Calculated properties

* low-density amorphous InGaZnO₄ (5.24 g/cm³), Zn atom (bonded to 4 O; 2.97 Å from the defect) at an O vacancy (charge +2; the missing O was bonded to 2 Ga and 1 Zn; nearest metals Ga at 1.8 Å, Ga at 2.0 Å, Zn at 2.3 Å, Zn at 3.0 Å and Zn at 3.7 Å): HSE06 on r²SCAN geometries (remark: such values missed their lab check; a learned potential made the glass; includes a lasting rearrangement of the glass) ⁶⁷Zn C_Q 43.8 MHz